Simulation summary

r2SCAN+D3(BJ)-ATM gives Si substituting for O (site 1 of 4) in Ba2ZnO3 (space group C2/c) (1 in 12) a ΔE_sub of 6.24 eV.
mBEEF predicts that Ge₃Ru₄Ti (space group Pmmm) has a calculated energy gap of 0.00 eV.
EAM (force field) predicts that the (11-20) surface of Co2Pt2Ni3 (space group R3m) (6.5 Å film) has a surface energy of 2.39 J/m^2.
WC gives the neutral oxygen vacancy (next to 2 Al and 1 Fe) in AlFeO₄ (space group I4₁md) (36 atoms per supercell) (remark: not the ground state) a total magnetic moment per cell of 18 μ_B and a largest atomic spin magnetic moment of 2.916 μ_B.
r²SCAN gives the (11-20) surface of Cd2Hg2SSe3 (space group P3m1) (6.4 Å film) a calculated energy gap of 1.80 eV.
GGA-PBEsol gives Ag₂SeTe₂ (space group C2/m) a lowest zone-centre optic mode frequency (negative when imaginary) of 45.59 cm^-1.
GGA-PBEsol gives CdHgSSe(112̄0) surface (space group P3m1) (4.2 Å thick film) an EA of 3.93 eV.
HSE predicts that a substitutional lead impurity at the tin site in Au₂Mg₄Sn (space group R3̄m) (1/4 substitution) has a ΔE_sub of 0.14 eV.
HSEsol predicts that barite-type BaCrO₄(100) surface (9.0 Å thick film) has an ionization potential of 6.75 eV.
MS1 gives neutral antisite gallium on the arsenic sublattice (next to 4 Ga) in As₂Ga₄In₃P₅ (space group Cm) (42 atoms per supercell) (remark: doubtful: the moment doesn't fit the electron count, so bands are partly filled on this k-mesh) a total magnetic moment per cell of 1.109 μ_B and a largest atomic spin magnetic moment of 0.130 μ_B.
GGA-PBEsol gives CoHfScZn (space group P4mm) a lowest zone-centre optic mode frequency (negative when imaginary) of 113.3 cm^-1.
CAM-B3LYP predicts that Ta substituting for W in K3HWOS4 (space group Pmn21) (1 in 4) has a calculated energy separation between the highest filled and lowest empty states of 3.327 eV, a total magnetic moment per cell of 1 μ_B and a largest atomic spin magnetic moment of 0.267 μ_B.
SevenNet-0 (machine-learned potential) predicts that neutral interstitial silver in AgLa₂Mg₄Rh (space group Amm2) (32-atom cell, chemical potentials of the pure elements) (remark: doubtful: a label or description may not fit the structure that was computed) has an E_form of 0.84 eV.
HISS gives a film, in (100) orientation, of Co₂FePt (thickness ~7 Å, Mn replacing the outermost Fe atoms) a calculated energy gap of 0.00 eV.
HSE12s predicts that a substitutional yttrium impurity at the scandium site in a sheet of InS₃Sc (1/4 substitution) (remark: doubtful) has an EA of 4.00 eV.
GGA-PBEsol gives a substitutional germanium impurity at the bismuth site (next to 1 Sb and 5 Se) in Bi₃SbSe₃ (space group P2₁/m) (1/12 substitution) a ΔE_sub of 0.83 eV.
HSE gives neutral antisite gallium on the gold sublattice (site 2 of 3) in Au₄GaSr₂Zn₃ (space group P4̄m2) (30 atoms per supercell) a density of states within about 0.4 eV of the Fermi energy of 0.347 states/eV per atom.
GGA-PBEsol predicts that the (11-20) surface of Co2NiCu (space group P3m1) (7.4 Å film) has a density of states within about 0.2 eV of the Fermi energy of 0.966 states/eV per atom and a largest atomic spin magnetic moment of 1.915 μ_B.
SCAN predicts that CuAlSeTe (space group I212121) (remark: doubtful: it includes the strain energy of another functional's geometry) has an enthalpy of formation of -0.53 eV per atom.
HSE gives Sc substituting for Ca (15-fold site) in Ca3Cu8Ga3 (space group P-1) (1 in 6) a ΔE_sub of -0.56 eV.
SOGGA gives tau-AlMn a density of states within about 0.4 eV of the Fermi energy of 0.613 states/eV per atom, a spin polarisation in the vicinity of the Fermi level of -36.35 % and a largest atomic spin magnetic moment of 2.422 μ_B. In experiments on AlMn (τ, P4/mmm), the ordered moment is 1.94 μB (for Mn).
r²SCAN gives a substitutional selenium impurity at the oxygen site (site 6 of 6) in Ca₂LaNbO₆ (space group Pc) (1/24 substitution) a ΔE_sub of 4.04 eV.
TM predicts that the (10-11) surface of Y2Pd4Sn (space group R-3m) (3.9 Å film) has a density of states within about 0.2 eV of the Fermi energy of 0.563 states/eV per atom.
GGA-PBEsol predicts that neutral antisite platinum on the silicon sublattice (next to 2 Mo, 4 Pt and 2 Si) in MoPt₂Si₃ (space group Pmc2₁) (24-atom cell, chemical potentials of the pure elements) has an E_form of 2.27 eV.